First-principles data

formula	space group	system	functional	remark	surface energy per unit area [J/m^2]
AuSnBi$_{2}$(100) surface	Pmmn	slab thickness = 3.9 Å	mBEEF	doubtful: it includes the strain energy of another functional's geometry	0.36
CoAuIn	P3m1	(11-20) surface, 6.7 Å film	GGA-PBEsol	-	1.00
AuNi$_{3}$Sn$_{3}$(010) surface	Cm	slab thickness = 4.0 Å	PET-OMat-S (machine-learned potential)	-	0.98
LaCoAl(100) surface	P2$_{1}$/c	slab thickness = 9.4 Å	GGA-PBEsol	-	1.03
Fe$_{3}$Pt$_{2}$Pd(101) surface	P4/mmm	slab thickness = 10.4 Å	EAM (force field)	-	2.50
SrIn$_{5}$(10$\bar{1}$0) surface	P6/mmm	slab thickness = 9.0 Å	HISS	doubtful: it includes the strain energy of another functional's geometry	0.59
Rh4Co	R-3m	(10-11) surface, 6.9 Å film	MACE-MPA-0 (machine-learned potential)	-	2.15
NbPdSi(110) surface	Pnma	slab thickness = 6.5 Å	GGA-PBEsol	-	2.49
Mg$_{2}$CuAl(110) surface	P4mm	slab thickness = 6.4 Å	OFR2	doubtful: it includes the strain energy of another functional's geometry	0.94
TiNb2Cu	P4mm	(110) surface, 4.6 Å film	BEEF-vdW	doubtful: it includes the strain energy of another functional's geometry	1.99
CaZnPb(11$\bar{2}$0) surface	P6$_{3}$mc	slab thickness = 11.8 Å	r2SCAN meta-GGA	-	0.82
MgScPd$_{4}$Sn$_{2}$(11$\bar{2}$0) surface	R$\bar{3}$m	slab thickness = 11.4 Å	PET-OMat-S (machine-learned potential)	-	0.91